With r²SCAN, we obtain for the (210) surface of Cd2Cr3IrS8 (P4332) a surface energy γ of 1.03 J m-2.
Calculations on the (041) surface of Pd4PtIn2Al (Pbam) with r²SCAN+rVV10 yield a surface energy γ of 1.54 J m-2.
With r²SCAN, we obtain for the (121) face of Zr$_{5}$Al$_{13}$Ge$_{2}$ (I4/m) a surface energy γ of 1.63 J m-2.
With r²SCAN, we obtain for the (10$\bar{1}$2) face of Sc$_{3}$Ti$_{2}$Ge$_{3}$ (P6$_{3}$/mcm) a surface energy γ of 1.63 J m-2.